DFT results

the half-Heusler NbRuSb (110) surface (F-43m, no. 216) (4.4 Å thick layer) was studied in PBE, where its electron work function equals 4.2 eV. Within PBEsol, the bcc Ta (110) surface (9.3 Å thick layer) is found to have an electron work function of 4.9 eV. In the lab, it shows a work function of 4.74 eV (single crystal, (110) face, recommended from several methods). Within r2SCAN+rVV10, a nanosheet of TaWMo2S8 (Cm, no. 8) (number of layers: 2) is found to have an electron work function of 5.9 eV. Within LDA, the (001) surface of W3GeSi5 (C2) (6.6 Å film) is found to have an electron work function of 4.6 eV. Within LDA, the LaRhO3 (100) surface (Pnma, no. 62) (11.4 Å thick layer) is found to have an electron work function of 4.4 eV. the D019 MoCo3 (0001) surface (P63/mmc, no. 194) (4.1 Å thick layer) was studied in PBE, where its electron work function equals 4.9 eV. Within r2SCAN+rVV10, the NiTeSe (11-20) surface (P3m1, no. 156) (5.5 Å thick layer) is found to have an electron work function of 5.0 eV. The (110) surface of RuIrSi2 (P4/mmm) (14.8 Å film) was studied in r2SCAN, where its electron work function equals 4.9 eV. Within PBE, the (010) surface of PtNiSi2 (Pmn21) (10.8 Å film) is found to have an electron work function of 4.9 eV. Within PBE, the AuCuSn2 (10-10) surface (P-3m1, no. 164) (3.7 Å thick layer) is found to have an electron work function of 4.4 eV. the Fe2CoAl (110) surface (P4/mmm, no. 123) (3.9 Å thick layer) was studied in PBEsol, where its electron work function equals 4.6 eV. The (10-10) surface of TiCoSi (P-62m) (10.4 Å film) was studied in PBE, where its electron work function equals 3.9 eV. Within LDA, the α-Bi (0001) surface (7.8 Å thick layer) is found to have an electron work function of 4.4 eV. Measurements on Bi (R-3m) find a work function of 4.17 eV (contact potential). Within PBEsol, the B2 NiMn (110) surface (8.1 Å thick layer) is found to have an electron work function of 4.7 eV. Within vdW-DF, the C49 HfSi2 (001) surface (3.6 Å thick layer) is found to have an electron work function of 4.1 eV. In the lab, HfSi2 (Cmcm) shows a work function of 4.51 eV (298 K). Within r2SCAN, the SrCu2As2 (100) surface (I4/mmm, no. 139) (8.3 Å thick layer) is found to have an electron work function of 3.5 eV.